First-principles data

| crystal | space group | theory | density [g/cm³] | mean distance to the nearest neighbour [Å] | lattice constant a [Å] | lattice constant b [Å] | lattice constant c [Å] | mean distance from As to its 6 nearest neighbours [Å] |
|---|---|---|---|---|---|---|---|---|
| triclinic Co2AsPO8 | P-1 | r2SCAN+D3(BJ) | 4.939 | 1.766 | 5.256 | 5.306 | 5.503 | 1.857 |